First-principles data

## MgIn$_{2}$S$_{4}$ (magnesium thioindate) [I4$_{1}$/amd, tetragonal], As-for-S substitution, 1 out of 16
GGA-PBEsol results
remark: doubtful
net spin moment of the cell: 0.221 μB
largest spin moment on one atom: 0.057 μB

## GeBiScTe$_{4}$, neutral Sc vacancy defect in a sheet, 28-atom supercell
GGA-PBEsol results
remark: doubtful: the cell, or its vacuum, may be too small for this result
net spin moment of the cell: 1 μB
largest spin moment on one atom: 0.230 μB

## B2 caesium chloride, Se-for-Cl substitution, 1 out of 16
GGA-PBE results
net spin moment of the cell: 1 μB
largest spin moment on one atom: 0.486 μB

## Ca$_{2}$Sr$_{3}$O$_{5}$ [C2/m, monoclinic], neutral Sr vacancy defect (site 1 of 2), 30-atom supercell
DFT-LDA results
net spin moment of the cell: 1.982 μB
largest spin moment on one atom: 0.197 μB

## α-lead(II) orthovanadate, Bi-for-Pb substitution (8-fold site), 1 out of 6
r²SCAN results
net spin moment of the cell: 1 μB
largest spin moment on one atom: 0.291 μB

## AlAs (aluminium arsenide), Ge-for-As substitution, 1 out of 27
HSEsol results
remark: doubtful
net spin moment of the cell: 1 μB

## tetragonal hafnium(IV) oxide, N-for-O substitution, doped with 6.25% nitrogen and biaxially strained by +1% in the (001) plane
GGA-PBE results
net spin moment of the cell: 0.999 μB
largest spin moment on one atom: 0.433 μB

## kesterite-type copper zinc tin sulphide, neutral Zn vacancy defect, 32-atom supercell
LDA+U results
remark: doubtful: the moment doesn't fit the electron count, so bands are partly filled on this k-mesh
net spin moment of the cell: 0.577 μB
largest spin moment on one atom: 0.033 μB

## HgLi$_{2}$I$_{4}$ [P$\bar{4}$2m, tetragonal], neutral I vacancy defect, 28-atom supercell
DFT-LDA results
remark: doubtful
net spin moment of the cell: 0.000 μB
largest spin moment on one atom: 0.000 μB

## Ga5AlP6 [P3m1], neutral Ga-on-P antisite (site 2 of 6), 36-atom cell
PBEsol+D3(BJ) results
net spin moment of the cell: 0.001 μB
largest spin moment on one atom: 0.000 μB

## dolomite-type BaB$_{2}$TiO$_{6}$ [R$\bar{3}$, rhombohedral], Sb-for-Ti substitution, 1 out of 4
PBE+U results
net spin moment of the cell: 0.999 μB
largest spin moment on one atom: 0.271 μB

## YScO$_{3}$ [R3c, rhombohedral], neutral Sc vacancy defect, 30-atom supercell
GGA-PBEsol results
net spin moment of the cell: 2.999 μB
largest spin moment on one atom: 0.473 μB

## willemite-II trisilicon tetranitride, Ga-for-Si substitution, 1 out of 12
GGA-PBE results
net spin moment of the cell: 0.999 μB
largest spin moment on one atom: 0.071 μB

## AlIn$_{2}$Sc$_{3}$N$_{6}$ [P4mm, tetragonal], neutral In vacancy defect (site 2 of 2), 48-atom supercell
r²SCAN results
net spin moment of the cell: 3 μB
largest spin moment on one atom: 0.284 μB

## HfSeS [P3m1, trigonal], Ga-for-Hf substitution (site 1 of 2), 1 out of 8
HSEsol results
remark: doubtful
net spin moment of the cell: 0.000 μB
largest spin moment on one atom: 0.000 μB

## Sr3P4 [Cc], Si substituting for P (8-fold site), 1 in 16
GGA-PBEsol results
net spin moment of the cell: 0.996 μB
largest spin moment on one atom: 0.101 μB

## 2H-tungsten(IV) selenide [P6$_{3}$/mmc, hexagonal], neutral W vacancy defect, 24-atom supercell
rev-vdW-DF2 results
remark: doubtful: the moment doesn't fit the electron count, so bands are partly filled on this k-mesh
net spin moment of the cell: 0.747 μB
largest spin moment on one atom: 0.098 μB

## CdO (cadmium monoxide) [Fm$\bar{3}$m, cubic], Cr-for-Cd substitution, with 25% chromium
GGA-PBEsol results
remark: doubtful: the moment doesn't fit the electron count, so bands are partly filled on this k-mesh
net spin moment of the cell: 3.888 μB
largest spin moment on one atom: 3.419 μB

## SnZn$_{2}$GeO$_{6}$ [R3, rhombohedral], Au-for-Zn substitution (3-fold site), 1 out of 8
PBE+D3 results
net spin moment of the cell: 1 μB
largest spin moment on one atom: 0.486 μB

## phenacite-type trigermanium tetranitride, neutral Ge interstitial, 42-atom supercell
GGA-PBE results
remark: doubtful: the moment doesn't fit the electron count, so bands are partly filled on this k-mesh
net spin moment of the cell: 0.778 μB
largest spin moment on one atom: 0.144 μB

## SnPS3 [Pc], Al substituting for Sn (9-fold site), 25% Al
LAK results
net spin moment of the cell: 1 μB
largest spin moment on one atom: 0.292 μB

## rock-salt PbSe [Fm-3m], neutral Pb vacancy, 32-atom cell
DFT-LDA results
net spin moment of the cell: 0.000 μB
largest spin moment on one atom: 0.000 μB

## InSe (indium(II) selenide), Si-for-In substitution in a sheet, 1 out of 18
DFT-LDA results
remark: doubtful
net spin moment of the cell: 0.252 μB
largest spin moment on one atom: 0.022 μB

## GaIn$_{2}$PAs$_{2}$ [Imm2, orthorhombic], neutral As vacancy defect (next to 2 Ga and 2 In), 30-atom supercell
GGA-PBEsol results
remark: doubtful
net spin moment of the cell: 0.461 μB
largest spin moment on one atom: 0.029 μB

## GaAl3B2N6 [Cm], neutral Al interstitial, 36-atom cell
PW91 results
net spin moment of the cell: 1 μB
largest spin moment on one atom: 0.078 μB

## Sn$_{2}$Zr$_{2}$S$_{7}$Se [P3m1, trigonal], Sb-for-Sn substitution (site 1 of 2), with 25% antimony
GGA-PBE results
remark: doubtful
net spin moment of the cell: 0.225 μB
largest spin moment on one atom: 0.055 μB

## Mo$_{2}$S$_{2}$SeTe [P3m1, trigonal], neutral Se vacancy defect, 24-atom supercell
PBE0 results
remark: doubtful
net spin moment of the cell: 0.500 μB
largest spin moment on one atom: 0.222 μB

## GaAl2P3 [P3m1], Si substituting for P (next to 1 Al and 3 Ga), 16.7% Si
GGA-PBEsol results
remark: doubtful
net spin moment of the cell: 0.273 μB
largest spin moment on one atom: 0.070 μB

## TiSi$_{2}$O$_{6}$ [C222, orthorhombic], N-for-O substitution (next to 2 Si), with 4.17% nitrogen
GGA-PBE results
net spin moment of the cell: 1 μB
largest spin moment on one atom: 0.903 μB

## InGaN2 [P-4m2], neutral In vacancy, under -0.5% of biaxial strain in the (001) plane (on the ordered crystal's own axes), 32-atom cell
GGA-PBE results
net spin moment of the cell: 3 μB
largest spin moment on one atom: 0.227 μB

## LuSH [P4/nmm, tetragonal], neutral S vacancy defect, 24-atom supercell
r2SCANh results
remark: doubtful
net spin moment of the cell: 0.250 μB
largest spin moment on one atom: 0.016 μB

## InAlPAs [P3m1], neutral As vacancy (next to 3 Al and 1 In), 36-atom cell
GGA-PBEsol results
remark: doubtful
net spin moment of the cell: 0.317 μB
largest spin moment on one atom: 0.019 μB